Computed values

Q: What does ωB97X-D3(BJ) give for the gas-phase oxidative addition CuCp + CH4 → CuH(CH3)Cp?
A: The net charge on the Cu atom in reactant 1 by Hirshfeld partitioning is 0.42 e, the length of the reacting C–H bond in the second reactant is 1.10 angstrom, the second-reactant Mayer bond order for the C–H bond that undergoes reaction is 1.00 and the Hirshfeld charge on C in the second reactant is -0.17 e.